r2SCAN+rVV10 predicts that lithium indium selenide (LiInSe2) [R-3m] has a net spin moment of 0.00 μB/atom. r2SCAN gives Ra5Cl2F8 [R3m] a net spin moment of 0.00 μB/atom. r2SCAN predicts that MoNi2As3 [P-6m2] has a net spin moment of 0.00 μB/atom. r2SCAN predicts that nickel phosphide (NiP) [P6_3/mmc] has a net spin moment of 0.00 μB/atom. r2SCAN+rVV10 gives sodium tin sulfide (Na2SnS2) [Pnma] a net spin moment of 0.00 μB/atom. r2SCAN+rVV10 predicts that Sr(HSeO3)2 [P-1] has a net spin moment of 0.00 μB/atom. r2SCAN+rVV10 predicts that strontium bromide (SrBr2) [Pbca] has a net spin moment of 0.00 μB/atom. r2SCAN predicts that tetragonal NaBH4 [P4_2/nmc] has a net spin moment of 0.00 μB/atom.